Q: What does LAK on r²SCAN geometries give for Pmc21 MgZnO2 doped with 1.3×10^21 cm^-3 W on Zn sites (6.25% substitution) (ordered alloy, periodic array of neutral dopants, at the undoped r2SCAN lattice, site symmetry 1, no spin-orbit coupling) (remark: not checked against measurements; another form is close in energy, and other methods may prefer it)?
A: The lowest min.-spin W d-level centroid in the CB, E − E_VBM is 4.53 eV, the lower band edge of the lowest minority-channel W d resonance in the conduction band with respect to the VBM is 4.17 eV, the upper edge of the lowest minority-spin W d band in the conduction band, above the VBM is 4.80 eV, the occupation of the lowest W d level in the conduction band in the minority-spin channel is 0.0 % and the W-projected weight of the lowest spin-minority W d state in the conduction band is 65 %.